Simulation summary

We ran r2SCAN on r2SCAN+rVV10 geometries on intact adsorbed MeOH on pristine monoclinic HfO<sub>2</sub>(001) (0.95 nm⁻² coverage) (remark: the surface is metastable, as it has a lower form; at best metastable, as a reacted form is lower) and found that its E<sub>vac</sub>(with adsorbate) − E<sub>vac</sub>(without adsorbate) is -0.74 eV.